Cr2HfV5 in I4/mmm, #139; hybrid DFT (HSE06); energy of formation: 0.49 eV per atom
Pb2SrCaS4 in P2/m; HSE12; theoretical band gap: 2.63 eV
HgPd7 in Fm-3m, #225; PET-MAD-S 1.6 (machine-learned potential); bulk modulus: 159 GPa
CuLa2Ni in P4/mmm, #123; DFT (r2SCAN); density: 7.182 g/cm³; mean distance to the nearest neighbour: 3.087 Å; lattice constant a: 3.585 Å; lattice constant c: 7.195 Å; shortest distance from Ni to another atom: 3.065 Å
Ge2H12B2N2 in P21/c; r2SCAN+rVV10; mean electron mass: 0.71 electron masses
Ca2FeP2Ru3Si2 in Iba2, #45; DFT (r2SCAN); density of states within about 0.4 eV of the Fermi level: 0.495 states/eV per atom; energy relative to the C2 order: -0.187 meV/atom
Al3Ni2Ru4Ti3 in P-3m1, #164, ordered P-3m1 structure with 67% unlike-atom pairs; PET-OMat-S (machine-learned potential); energy of formation: -0.74 eV per atom
Al2N4ScY in Cmmm, #65, at a pressure of 6 GPa; DFT (PBEsol); volume: 10.6 Å³ per atom